Calculated properties

crystal	symmetry	system	method	relaxation volume of one F interstitial [Å^3]	change in total magnetic moment of the cell on adding one F atom [Bohr magnetons]
AgIn3P2Te2	P-4m2	interstitial F	r²SCAN+rVV10	-0.1	0.00
HfN2Zn	P3m1	F in an interstitial position (F_i)	DFT (r2SCAN)	7.8	0.00
Ga41Mo8	R-3	F in an interstitial position (F_i)	DFT (r2SCAN)	15.2	0.00
rutile (titanium(IV) oxide)	-	F in an interstitial position (F_i)	DFT (r2SCAN)	7.4	1